rVV10 gives a 2D slab of GeTiTe₃ (No. 148) (1 layer) a DOS near E_F (about ±0.2 eV) of 0.626 states/eV per atom and a maximum site-projected spin moment of 0.335 μB. rMS-RPBEl predicts that orthorhombic BiVO₄ (0 1 0) (11.9 Å film) has an E_vac − E_CBM of 4.47 eV. r2SCAN gives Ag₄Au₄Al (No. 8) a DOS near E_F (about ±0.4 eV) of 0.276 states/eV per atom and an enthalpy of mixing ΔH_mix from the I4/mmm end members Ag₈Al and Au₈Al of -59.90 meV/atom. LDA predicts that Pb₂HgS₃ (1 0 0) (No. 12) (12.0 Å film) has an E_vac − E_VBM of 4.84 eV. HSE06 predicts that Ca₃Sb₂P (No. 173) has a calculated energy band gap of 0.00 eV. PET-MAD-S 1.6 (machine-learned potential) predicts that a neutral vacant P site (VP) (3-fold site) in TaRhP (No. 157) (27-atom cell, from the pure elements) has a defect formation enthalpy ΔH_f of 3.54 eV. PBEsol predicts that LuCo₂Ge₂ (1 0 0) (No. 139) (3.9 Å film) has a surface formation energy of 1.84 J m-2. HISS gives neutral interstitial N (Nᵢ) in MgRuAs (No. 62) (24-atom cell) a DOS near E_F (about ±0.4 eV) of 0.271 states/eV per atom. SG4 predicts that Pd₇Te (No. 225) has a DOS near E_F (about ±0.4 eV) of 1.205 states/eV per atom. SevenNet-0 (machine-learned potential) predicts that neutral interstitial N (Nᵢ) in TaNb₁₄Mo (No. 123) (32-atom cell, from the pure elements) has a defect formation enthalpy ΔH_f of -1.79 eV. SevenNet-l3i5 (machine-learned potential) gives a Cd substitutional on Cu (CdCu) in elpasolite Rb₂NaCuF₆ (1 in 4) an energy of substitution of -0.61 eV. PBEsol predicts that YZrBi (No. 139) has a DOS near E_F (about ±0.2 eV) of 0.932 states/eV per atom, an isotropic shear modulus μ (Hill approximation) of 39.37 GPa, a Young's modulus E in the Hill approximation of 101.5 GPa, an elastic tensor component C11 of 112.7 GPa, an elastic tensor component C12 of 74.04 GPa and an elastic tensor component C13 of 48.98 GPa. SevenNet-l3i5+D3(BJ) (machine-learned potential) predicts that Al₅In₃Sb₄As₄ (No. 8) has an E_f of -0.01 eV atom⁻¹. PBEsol predicts that HfTaAu (1 0 0) (No. 129) (8.6 Å film) has a surface formation energy of 2.33 J m-2. HISS gives an Au substitutional on Pd (AuPd) (site 3 of 4) in Ti₂Pd₉Ge (No. 123) (1 in 36) a DOS near E_F (about ±0.4 eV) of 0.228 states/eV per atom. WC gives a neutral Ca antisite on the La site (CaLa) (site 1 of 4) in CaLa₉Y₂ (No. 123) (24-atom cell, from the pure elements) (remark: doubtful: it includes the strain energy of another functional's geometry) a defect formation enthalpy ΔH_f of -0.08 eV.